First-principles data

At the r2SCAN+rVV10 level, NbCl5 on the 0.25 ML fcc-O (2×2) precovered Ir(111) surface (adsorbed without dissociation, 0.98/nm²) (remark: partly dissociated, with a bond stretched by over 18%; at best metastable, as a reacted form is lower in r2SCAN+rVV10; a bond of the surface opens) shows a shortest Cl-Ir bond length between adsorbate and surface of 2.37 Å, a shortest Nb-O bond length between adsorbate and surface of 1.80 Å and a largest-magnitude change in Nb-Cl bond length on adsorption (signed) of 0.432 Å.